First-principles data

PBEsol predicts that ClHg$_{2}$N (P6$_{3}$/mmc, No. 194) has a mean atomic volume of 26.0 Å3/atom. r2SCAN predicts that Cu2GaAlS4 (Fmm2) has a mean atomic volume of 18.4 Å3/atom. PET-OMat-S (machine-learned potential) predicts that AcFeH$_{6}$Na (P3m1, No. 156) has a mean atomic volume of 10.5 Å3/atom. rev-vdW-DF2 predicts that TiSnNbS6 (P-31c) has a mean atomic volume of 20.9 Å3/atom.